Computed values

| compound | system | method | remark | result |
|---|---|---|---|---|
| α-cristobalite SiO2(101) with 4.9 single silanols per nm² | N atom (in C4H12N2Sn; bonded to 2 C and Sn) of the adsorbed product of the step O-Sn(NMe2)3* + H → O-Sn(NMe2)2* + HNMe2 (earlier: Sn(NMe2)4 binds at O-H and loses NMe2 as HNMe2), coverage 0.61 per nm² | r2SCAN ΔSCF on r2SCAN+rVV10 geometries | not checked against measurements; the product may have lower forms; about the mean of a spin-split line | N 1s core-level shift relative to N bonded to 2 C and Sn in gas-phase Sn(NMe2)4 0.17 eV; initial-state contribution to the N 1s core-level shift relative to N bonded to 2 C and Sn in gas-phase Sn(NMe2)4 1.95 eV; final-state (screening) part of the N 1s shift (relative to N bonded to 2 C and Sn in gaseous Sn(NMe2)4) -1.78 eV |
| HfO₂(1̄11) (monoclinic, hydroxylated, 2.3 terminal OH nm⁻² + 2.3 bridging OH nm⁻²) | N atom (in C6H18N3Zr; bonded to 2 C and Zr, and to Hf of the surface; one of 2 alike) of reacted Zr(NMe2)4 (split into C6H18N3Zr (on Hf and O) and C2H7N (with H from the slab, with no bond to the surface)), adsorption density 0.76 nm⁻² | HSE06 ΔSCF on r2SCAN+rVV10 geometries | not checked against measurements; other products may be lower | N 1s XPS chemical shift referenced to nitrogen bonded to 2 C and Zr in gaseous tetrakis(dimethylamido)zirconium(IV) 0.24 eV |